Computed values

hydroxylated monoclinic HfO2(-111), with 2.3 terminal OH and 2.3 bridging OH per nm², surface Hf atom (bonded to 6 O, and to O of the adsorbate; 1.5 Å below the adsorbate-free surface's top heavy atom; one of 2 alike) beside intact adsorbed Ti(OiPr)4, coverage 0.57 per nm² by r2SCAN on r2SCAN+rVV10 geometries => Bader charge of Hf (ground state) 2.67 e, Bader charge of Hf (with the core hole, counting its charge) 2.82 e, range of the initial-state Hf 4f7/2 shifts over the like atoms (highest less lowest) 0.14 eV
A-La2O3, silicon–hafnium defect pair (SiLa–HfLa), charge +2, atom: Hf with 6 O at 2.08 to 2.18 Å, part of the defect by r²SCAN => Bader charge of Hf (ground state) 2.60 e